Simulation summary

Formula & Symmetry & System & Method & Result \\
\hline
BaPtCd3 & I4mm & - & SevenNet-l3i5 (machine-learned potential) & Voigt–Reuss–Hill shear modulus 13.95 GPa; VRH-averaged elastic modulus E 37.85 GPa; C11 54.38 GPa; C12 28.27 GPa; C13 45.13 GPa; C33 78.18 GPa \\
tetragonal AlScN2 & I41/amd & under 8 GPa pressure & DFT (PBEsol) & volume 9.6 A^3/atom \\